Simulation summary

compound; space group; method; result
Mg₆AgIn₂; P6̄2m, #189; DFT (r2SCAN); "plasma frequency 5.32 eV; rms Fermi velocity 8.17 ×10⁵ m/s; resistivity times mean free path 15.4 ×10⁻¹⁶ Ω m²; lowest plasma frequency 4.75 eV; highest plasma frequency 6.30 eV; resistivity times mean free path along best axis 12.2 ×10⁻¹⁶ Ω m²"
Gd2CI2; P-3m1; r2SCAN+rVV10; "electron mass (in the ab plane) 0.42 m_e; electron mass (along c) 4.0 m_e"
Ra₂CmF₈; C2/m, #12; DFT (r2SCAN); calculated band gap 0.51 eV
CrGeNbO₆; P4₂nm, #102; hybrid DFT (HSE06); calculated least direct gap 3.51 eV
C₂₂H₁₆O₂; P1, #1; r2SCAN+rVV10; volume 9.4 Å³ per atom
Mg₃Ag; P6₃/mmc, #194; DFT (r2SCAN); "reflectance (450 nm) 82 %; reflectance (550 nm) 76 %; reflectance (633 nm) 80 %; reflectance (650 nm) 82 %"
PdCu₆Ge₂; Immm, #71; DFT (r2SCAN); "absorption of a small sphere in water (400 to 700 nm) 20 μm²/μm³; absorption of a small sphere in water (700 to 1350 nm) 3.4 μm²/μm³"
CaRh₂PdC; P4/mmm, #123; DFT (r2SCAN); "interband ε2 (3 eV) 14; interband ε2 (5 eV) 5.2"
MnSbO₄; Pbcn, #60; r2SCAN+U; site moments (Mn) 3.39 μB
NaMo₆Br₁₃; P1̄, #2; r2SCAN+U+rVV10; "hole mass (at 17° from the normal to the bc plane) 5.4 m_e; hole mass (at 11° from [011]) 11 m_e; hole mass (at 24° from b) 22 m_e"
Lu₂Ti₂O₅Se₂; I4/mmm, #139; r2SCAN shifted to the HSE06 gap; "calculated onset above band gap 0.82 eV; onset of direct absorption at 10 per μm 2.90 eV; direct absorption at 589 nm 4.3 per μm; efficiency of an ideal solar cell 0.5 μm thick by direct absorption 13.4 %"
CeYH2Br4; P-6m2; r2SCAN+rVV10; "electrons per atom (filled shells, Ce 5d) 1.8; electrons per atom (filled shells, Ce 4f) 1.2; band centre from the valence band top (filled shells, Ce 4f) -0.34 eV; electrons per atom (filled shells, Y 4d) 1.8; electrons per atom (filled shells, H 1s) 1.2; band centre from the valence band top (filled shells, H 1s) -3.77 eV"